| compound | symmetry | case | method | remark | result |
|---|---|---|---|---|---|
| ordered Na<sub>0.5</sub>Li<sub>2.5</sub>As | P3m1, no. 156 | - | GW (G₀W₀@PBE) | - | theoretical band gap 1.48 eV |
| ordered MoSeTe<sub>0.5</sub>S<sub>0.5</sub> | - | freestanding sheet, ε<sub>biax</sub> = +0.75% in plane | CHGNet 0.3.0 (machine-learned potential) | - | energy relative to the unstrained cell 0.663 meV/atom; mean in-plane stress, positive in tension 0.387 N/m |
| W3MoCrN5 | P3m1 | - | PBEsol | doubtful | largest spin moment on one atom 0.552 μB |
| Hf<sub>3</sub>W<sub>3</sub>Ti<sub>2</sub>C<sub>4</sub> | P3m1, no. 156 | - | SCAN | - | theoretical band gap 0.00 eV |
| Ti<sub>2</sub>CGe MAX phase | P6<sub>3</sub>/mmc, no. 194 | uniaxial strain ε = +2% along [0001] | r2SCAN | - | energy relative to the unstrained cell 4.179 meV/atom; uniaxial stress, positive in tension 5.078 GPa |
| Pb<sub>2</sub>SnTiO<sub>6</sub> | Fm-3m, no. 225 | - | r2SCAN | - | mean electron effective mass 0.30 m_e |
| ZrPtSi | F-43m, no. 216 | lattice parameters set to TiPtSi values | optB88-vdW | - | Poisson's ratio (Hill average) 0.368; longitudinal speed of sound in a polycrystal 5.888 km/s; transverse speed of sound in a polycrystal 2.690 km/s; elastic Debye temperature 350.2 K |
| ordered Cd<sub>0.5</sub>Mg<sub>0.5</sub>S<sub>0.5</sub>Se<sub>0.5</sub> | P3m1, no. 156 | - | PBE | - | formation energy -0.99 eV/atom |